Computed values

clean GaAs(110) surface, surface Ga atom (bonded to H and 3 As; 0.1 Å below the adsorbate-free surface's top heavy atom) beside the adsorbed product of the step H2 → H* + H* (H2 dissociates at a bond to H), coverage 0.74 per nm²
functional: PBEsol ΔSCF on r2SCAN+rVV10 geometries
remark: its lab check passed, but had no case like this; the product may have lower forms
core-level Ga 2p3/2 binding-energy shift (relative to the substrate's own line): -0.19 eV